Simulation summary

| Crystal | Space group | Theory | Result |
|---|---|---|---|
| Sc4AuGaO | Cmcm | r2SCAN | mean Bader basin volume (Sc) 11.8 Å³; mean Bader basin volume (Au) 36.1 Å³; mean Bader basin volume (Ga) 33.4 Å³; mean Bader basin volume (O) 12.0 Å³ |
| Cr2GeC (chromium germanium carbide) | R-3m | r2SCAN | states at the Fermi level 0.59 per eV per atom |
| ScAlSe3 | Pnma | r2SCAN+rVV10 | nearest neighbours (Al–Se) 2.38 Å; nearest neighbours (Sc–Se) 2.65 Å |
| MgGaF5 | P212121 | HSE06 | computed least direct gap 8.12 eV; computed band gap with spin-orbit coupling 8.12 eV |